{"compound": "tetragonal EuAmV2O8", "space_group": "I-4m2, tetragonal", "method": "r²SCAN", "density of states at the Fermi level [per eV per atom]": 0.78}
{"compound": "Y2MgPt3Si4", "space_group": "P-4m2", "method": "r²SCAN", "density of states at the Fermi level [per eV per atom]": 0.27}
{"compound": "NiAs-type ZrTe", "space_group": "P63/mmc", "method": "r²SCAN", "density of states at the Fermi level [per eV per atom]": 0.38}
{"compound": "RhBi4", "space_group": "Ia-3d", "method": "r2SCAN+rVV10", "density of states at the Fermi level [per eV per atom]": 0.27}